First-principles data

| Crystal | Symmetry | Method | Remark | Enthalpy of mixing ΔH_mix from the P2/m end members SrHfZn4Sb4 and SrHfCd4Sb4 [meV atom⁻¹] |
|---|---|---|---|---|
| SrHfZn3CdSb4 | Pm | LAK | doubtful: it includes the strain energy of another functional's geometry | -5.852 |